DFT results

| crystal | space group | case | functional | remark | result |
|---|---|---|---|---|---|
| θ-aluminum oxide | C2/m, monoclinic | Mg atom occupying an Al lattice site (Mg(Al)), charge +1, spin 1, on the Al site with 6 O at a mean 1.93 Å, about Cs symmetry, nucleus: O with 3 Al at 1.77 to 1.87 Å, 2.62 Å from the atom with the most spin, mean of 2 alike | r2SCAN on HSE06 geometries | in a test radical the isotropic part was over 25% off the all-electron value | isotropic hyperfine interaction with the oxygen-17 nucleus -6.89 MHz; anisotropic ¹⁷O hyperfine coupling constant b (A∥ = a + 2b) -6.54 MHz |
| a free-standing (010) film of 6 cation layers cut from brookite (Pbca) TiO2 | - | indexed on a 9.2 × 5.4 × 5.1 Å cell, with 2 H2O taken up on each face per 47 Å² cell | r2SCAN on r2SCAN+rVV10 geometries | not checked against measurements; these methods wrongly put other TiO2 phases below rutile | energy relative to bulk rutile (P42/mnm) and isolated H2O at 0 K 28.0 meV per cation; bulk transformation energy from rutile (P42/mnm) to the polymorph from which the slab was cut -28.7 meV per cation |
| hydrogenated amorphous carbon (a-C:H) with 36% H (modelled as C96H54) | - | reaction C=C + HBr → C(Br)-CH of one molecule with one C=C bond, at one 1.35 Å bond picked for a low transition state, with the attacked C bonded to 1 H and 2 C, and the double bond's other C to 1 H and 2 C at angles of 118° and 125° to the bond, at the transition state | r2SCAN+rVV10 | the glass is a bond-switching model; the highest of 2 saddles | attacked-C Bader charge 0.04 e; atoms-in-molecules charge of the double bond's other C 0.01 e; q_Bader(Br of the molecule) -0.64 e; QTAIM charge of the transferred H atom 0.05 e |
| a single Au adatom at a close-packed step of Ag(100) | - | - | transition-state theory on PBEsol with r2SCAN+rVV10's prefactor | the same calculation in r2SCAN+rVV10 missed its lab check on barriers | single-path rate of adatom descent at the step via the hopping mechanism at 25 °C 0.099 s⁻¹; single-path rate of adatom descent at the step via the hopping mechanism at 100 °C 46 s⁻¹; single-path rate of adatom descent at the step via the hopping mechanism at 250 °C 51000 s⁻¹; single-path rate of adatom descent at the step via the hopping mechanism at 400 °C 2.5e+06 s⁻¹ |
| hafnia | Pca2_1, orthorhombic | Si atom occupying a Hf lattice site adjacent to a Zr atom occupying a Hf lattice site (Si(Hf)–Zr(Hf)), charge -1, spin 1/2, about C1 symmetry, nucleus: O with 1 Si at 1.68 Å and 2 Hf at 2.17 to 2.22 Å, 1.68 Å from the atom with the most spin | hybrid DFT (HSE06) | the electron may be partly the host's own | isotropic hyperfine interaction with the oxygen-17 nucleus -67.6 MHz; anisotropic ¹⁷O hyperfine coupling constant b (A∥ = a + 2b) -10.7 MHz; site spin magnetisation (Voronoi-cell integration) 0.065 electrons; atomic s spin population ρs (PAW sphere) 0.008 electrons; local p-channel spin population (PAW-sphere projection) 0.047 electrons |
| Si30C10O55H30 supercell representing OSG (SiCOH) with 1 terminal methyl per 3 Si | - | reaction Si-O + H2S → Si-SH + H-O of one molecule with one Si-O bond, attack at the Si of one SiO4 unit, 1.62 Å bond taken as typical, leaving O shared by 2 Si with a bridging angle of 136° | PBE0-D3(BJ) on r2SCAN+rVV10 geometries | not checked against measurements; the glass is a bond-switching model | energy of the pre-reaction complex relative to the gas-phase molecule and the bare glass -0.46 eV |
| an N vacancy near the interface of SiO2 on the polar faces of Al0.25Ga0.75N | - | 0.7 Å into the Al0.25Ga0.75N from interface 2, the N face, (000-1), of Al0.25Ga0.75N against SiO2, at a site bonded to 1 Al + 2 Ga + 1 Si | TASK | one site in one model; the defect moves or rebonds away from this site; includes a wider rearrangement of the stack; the same calculation in HSE06 missed its lab check | (+3/+1) charge transition level above the VBM of Al0.25Ga0.75N 1.08 eV |
| germanium | - | substitutional In atom adjacent to H at an interstitial site (In(Ge)–H(i)), global-minimum configuration found for each charge state | DD-r2SCAN | - | defect relaxation volume for q = 0 20.7 Å3; lowest (most negative or least positive) strain derivative of the formation energy among defect orientations, (001) biaxial tension, q = 0 -127 meV/%; maximum dE_f/dε over defect orientations for biaxial tensile strain in the (001) plane, charge state 0 -117 meV/%; lowest slope of formation energy vs. tensile strain among defect orientations, uniaxial stress along [110], charge 0 -69 meV/%; rate of change of the formation energy with uniaxial-stress tensile strain along [110], q = 0, highest value over orientations -56 meV/% |
| gaseous Sc(SiHBrCl)Br2 | - | - | ωB97X-D3(BJ) | a species has a lower isomer | permanent electric dipole moment (μ) 2.04 D |
| CH3CHCH3* dissociation to CH3CCH3* and H* on NiSi(010) with mixed Ni/Si termination (indexed with b < a < c) | - | - | r2SCAN+rVV10//rev-vdW-DF2 | the same calculation in rev-vdW-DF2 missed its lab check | reaction barrier measured from the adsorbed reactant 1.19 eV |
| α-cristobalite SiO2(101) slab bearing 4.9 single silanols (≡Si-OH) per square nanometer of surface | - | loss peak (mostly the O-H stretch of weakly hydrogen-bonded OH bonded to Si; the 2nd highest in wavenumber of 3 such) in the infrared difference spectrum (after less before, reacting groups only, field normal to the surface, 20 cm-1 line width) of the step O-MoOCl3* + NH3 → O-MoOCl2(NH2)* + HCl (earlier: MoOCl4 binds at O-H and loses Cl as HCl), slab model with a cell area of 1.6 nm² | r2SCAN+rVV10 | not checked against measurements; the product may have lower forms | magnitude of the negative IR difference peak per cell, as the intensity of one line of equal height 13 km/mol |
| hexagonal lanthana | - | F atom occupying an O lattice site adjacent to a Ge atom occupying a La lattice site (F(O)–Ge(La)), charge -1, spin 1/2, on the O site with 4 La at a mean 2.39 Å, about C1 symmetry, nucleus: Ge with 2 O at 1.93 to 1.99 Å and 1 La at 3.24 Å, part of the defect and with the most spin | PBEsol on HSE06 geometries | this charge is never the stable one | site spin magnetisation (Voronoi-cell integration) 0.430 electrons |
| rhombohedral bismuth(III) telluride | - | Ru at an interstitial site (Ru(i)) | r2SCAN+rVV10 with HSE06 band edges | a lower state may be missing; a charge may not be stable; this method missed its lab check | highest stable charge state 3 e; lowest stable charge state q -2 e |
| cleavage of the Y–O bond by aqueous OH⁻ in the Y(OH)F(H2O)-OY(OH)2(H2O) cluster model of Y2O3 | - | hydrolysis in 1 M etchant with 3 extra explicit solvent waters | ωB97M-V/SMD//B3LYP-D4 | this method missed its lab check; the change with temperature is unreliable; the metal has fewer neighbors than in many solids, so may react far more easily than its film; the metal may hold too few waters; ωB97M-V's barriers on metals are below measured ones; forms with a further bridge, which can be much lower, were left out | Gibbs energy of activation at 80 °C taken as the largest increase from the reactants or any preceding minimum 34.4 kJ/mol; per-bond log10 TST rate (rate in s⁻¹) for 1 M etchant at T = 80 °C 7.8 |
| the reaction SiH3CH3* → CH3* + SiH3* on Mo/Si-terminated tetragonal MoSi2(110) | - | - | optB88-vdW//rev-vdW-DF2 | not checked against measurements | reaction energy relative to isolated adsorbed species, without coadsorbate interactions 0.45 eV |
| O vacancy with 2 Al in place of Hf and Zr beside it near the interface of orthorhombic Hf0.5Zr0.5O2(100) on amorphous SiO2 | - | in orthorhombic Hf0.5Zr0.5O2, 0.3 Å from interface 1 | TASK | one site in one model; a metastable level in HSE06; involves a charge at which the stack's own anions bond to each other; the same calculation in HSE06 missed its lab check | (+2/+1) charge transition level above the VBM of orthorhombic Hf0.5Zr0.5O2 1.13 eV |
| amorphous In-Ga-Zn oxide (In:Ga:Zn = 1:4:1) | - | Ga atom (neighbours O at 1.92, 2.00, 2.02 and 2.04 Å; H at 1.60 Å; nearest metal Ga at 2.91 Å; 1.6 Å from the defect) at an O vacancy holding one H (charge +1; as H on metal; the missing O was bonded to 1 In and 2 Ga; nearest metals Ga at 2.1 Å, In at 2.5 Å, Ga at 2.6 Å, Ga at 3.2 Å and Ga at 3.4 Å) | r2SCAN ΔSCF | not checked against measurements; a learned potential made the glass; without the cell's charged background, about 0.2 eV higher per unit of positive charge | Ga 2p BE shift vs. mean Ga BE of the defect-free film -0.06 eV |
| indium(III) phosphide | - | N atom occupying a P lattice site adjacent to a P vacancy defect (N(P)–Vac(P)), charge +3, atom: In with 1 N at 2.16 Å, 2 P at 2.53 Å and 1 In at 3.40 Å, 2.2 Å from the defect | r2SCAN ΔSCF | such values missed their lab check, which had only other elements; one k-point can split like atoms by about 0.3 eV | In 3d core-level shift relative to the perfect crystal 1.38 eV; initial-state term of ΔEB(In 3d) (defective minus perfect crystal) 1.31 eV; final-state term of the In 3d CLS (referenced to the defect-free bulk) 0.07 eV |
| Si(100)-(2×1), with one H on each dimer atom, then modified (added HCl: 3.4 per nm²) | - | recoil ejection of H from the surface, kick along the outward normal to the H atom, which has 1 H-Si bond to the surface and lies 2.10 Å below the highest atom, 1.18 nm² cell at 0 K | DFT (r2SCAN) | this method missed its lab check on differences between elements' cohesive energies | energy required to fully detach neutral H without re-optimisation of any atomic positions 3.50 eV |
| H3O⁺-assisted cleavage of the Hf–N bond in Hf(OH)3-NHHf(OH)3 (a model cluster for the oxidized hafnium nitride surface) by HF in water | - | 3 extra explicit H2O, [preassociated etchant] = 1 M, via initial coordination of the entering group to the metal | B3LYP-D4/C-PCM | this method missed its lab check; the metal has fewer neighbors than in many solids, so may react far more easily than its film; the metal may hold too few waters; ωB97M-V's barriers on metals are below measured ones; forms with a further bridge, which can be much lower, were left out | ΔG at 25 °C from the lower to the upper of the two points defining the ωB97M-V barrier 71.8 kJ/mol |
| Hf0.5Zr0.5O2/SiO2 on Si(001) | - | Zr atom (bonded to 6 O at 1.96 to 2.17 Å; 2.6 Å from the defect's centre; 0.2 Å into the amorphous SiO2 from the SiO2/Hf0.5Zr0.5O2 interface nearest the channel's lower face) at an O vacancy (charge 0; 0.8 Å into the amorphous SiO2 from the SiO2/Hf0.5Zr0.5O2 interface nearest the channel's lower face) in a stack | hybrid DFT (HSE06) | one small model of the interface; atoms move off their sites | net charge on Zr from ground-state IAO population analysis 1.65 e |
| a-In-Zn-O (cation ratio In:Zn = 1:5) | - | Zn atom (bonded to 4 O at 1.97 to 2.00 Å), melt-quench model no. 6, without defects | r2SCAN with semicore states | such values missed their lab check; a learned potential made the glass | zinc-67 quadrupolar coupling C_Q 9.2 MHz |
| a-In-Ga-O (cation ratio In:Ga = 1:2) | - | O atom (neighbours Ga at 1.84 Å (which has 4 O), In at 2.02 Å (4 O), In at 2.25 Å (4 O); 3.62 Å from the defect) at an O vacancy holding one H (charge -1; as H on metal; the missing O was bonded to 1 In and 2 Ga; nearest metals Ga at 1.6 Å, In at 1.7 Å, Ga at 2.1 Å, Ga at 3.2 Å and Ga at 3.8 Å) | HSE06 ΔSCF on r2SCAN geometries | not checked against measurements; a learned potential made the glass; metals trap two of the electrons, and in HSE06 such forms are almost never as stable as charge +1; without the cell's charged background, about 0.2 eV higher per unit of positive charge | O 1s BE shift vs. mean O BE of the defect-free film -0.17 eV |
| formation of CHOH* and O* from HCOOH* on the Ir(211) slab with EtCp preadsorbed at a surface density of 1.6 nm⁻² | - | periodic surface cell of 1.82 square nanometres | rev-vdW-DF2 | this method missed its lab check on clean surfaces' barriers | reaction barrier measured from the adsorbed reactant 0.65 eV; reverse activation energy relative to the separately adsorbed products 1.37 eV |
| amorphous Ga-Zn oxide (Ga:Zn = 5:1) | - | O atom (neighbours Ga at 1.75 Å (which has 4 O), Ga at 1.78 Å (4 O)), defect-free, quenched sample 5, 1 eV broadening, energy scale calibrated to ZnO's measured peak | LAK with a full core hole on r2SCAN geometries | such values missed their lab check; a learned potential made the glass | O K-edge absorption threshold (taken at a cross-section of 0.25 Mb) 531.36 eV; center of mass of the O K-edge XAS spectrum between 528 and 548 eV 538.45 eV; O K-edge NEXAFS peak position (1st of 5) 534.6 eV; O K-edge photoabsorption peak location (no. 2 of 5) 536.8 eV; position of the 3rd of 5 oxygen K-edge X-ray absorption peaks 540.4 eV; position of the 4th of 5 absorption peaks at the O K edge 544.3 eV |
| single-layer MoS2 | - | one impact of a neutral 50 eV Ar atom, incident axis tilted 55° from the surface normal, two top-layer S atoms 1.18 and 1.53 Å off axis, slab T = 0 K, depth from the top host atom (+ below, − above) | r2SCAN molecular dynamics | one trajectory, not a mean | kinetic energy carried by the projectile 0.8 fs into the trajectory 50.02 eV; kinetic energy carried by the projectile 5 fs into the trajectory 50.00 eV; kinetic energy carried by the projectile 9.2 fs into the trajectory 49.93 eV; kinetic energy carried by the projectile 13.4 fs into the trajectory 49.72 eV; kinetic energy carried by the projectile 17.6 fs into the trajectory 48.66 eV; kinetic energy carried by the projectile 21.9 fs into the trajectory 44.46 eV |
| otherwise H-covered 3C-SiC(001)-2×1 | - | reaction C2H4(g) → C2H4* (addition to dangling bonds; one C atom bonds to each site) at the two atoms of one dimer (bare Si and bare Si), 1.52 nm² cell | HSE06-D3(BJ)//r2SCAN+rVV10 | not checked against measurements; its electronic state is in doubt | E(product) − E(separated reactants) -3.11 eV |
| a-Ga-Zn-O (cation ratio Ga:Zn = 1:1) | - | O atom (bonded to 3 Ga and 1 Zn at 1.89 to 2.15 Å), melt-quench model no. 8, without defects | r2SCAN with semicore states | such values missed their lab check; a learned potential made the glass | ¹⁷O C_Q -3.05 MHz |
| bare zinc-blende ZnS(110) | - | etch step HCl(g) → Cl (on 1 Zn) + H (on 1 S), with the surface's Zn-S parted (HCl splitting its H-Cl bond, starting over Zn and S), lateral cell size: 1.22 nm² | r2SCAN+rVV10 | its k-points omit Γ, so the gap may be too wide | HOMO level of the slab before the etch step (E_vac = 0) -6.51 eV; lowest unoccupied level of the slab relative to the vacuum level before reaction -2.91 eV |
| a C vacancy near the interface of SiO2 on 4H-SiC(1-100) | - | 2.1 Å into the 4H-SiC from interface 2, at a site bonded to 4 Si | hybrid DFT (HSE06) | one site in one model; the defect moves or rebonds away from this site; this method missed its lab check | effective Hubbard correlation energy U of the defect at charge +1 0.55 eV; effective Hubbard correlation energy U of the defect at charge 0 0.41 eV |
| F occupying the oxygen site in amorphous 3:1:1 In-Ga-Zn oxide | - | O site, d(O–In) = 2.10, 2.18, 2.23, 2.40 Å in the pristine structure | DFT (r2SCAN) | a learned potential made the glass; not checked against measurements; one site in one model; one of its charges may have a lower form; in a larger cell the conduction band may take its electrons; includes a lasting rearrangement of the glass | transition level ε(-/+) measured down from the CBM -1.55 eV |
| reactant complex of the gas-phase protolysis Al(CH3CH(CH3)O)(CH3)2 + CH3SH → Al(CH3S)(CH3)2 + CH3CH(CH3)OH | - | spin singlet | PW6B95-D3(BJ)//ωB97X-D3(BJ) | not checked against measurements | H_rel (298 K, separated reactants as zero) -57.8 kJ/mol |